Calculated properties

* amorphous SiO2 film on a monolayer of MoS2, Mo atom (bonded to 5 S at 2.35 to 2.39 Å; 4.1 Å from the defect's centre; 3.0 Å into the monolayer MoS2 from the other interface) at an S vacancy with added 2 F (charge -1; spin moment 1 μB; 0.7 Å into the monolayer MoS2 from the interface) in a stack: HSE06 on HSE06+D3(BJ) geometries (remark: one small model of the interface; includes a wider rearrangement of the stack; atoms move off their sites) intrinsic-atomic-orbital (IAO) charge of Mo (ground state) 0.47 e